Simulation summary

At the DFT (r2SCAN) level, Ba₂O₉SrTi₃ (#164) shows an electron band mass of 0.63 m_0.

According to r²SCAN+D3(BJ), Ga₂N₅Sc₂Y (#44) (+0.8% uniaxial strain along [001]) has an electron band mass of 0.36 m_0.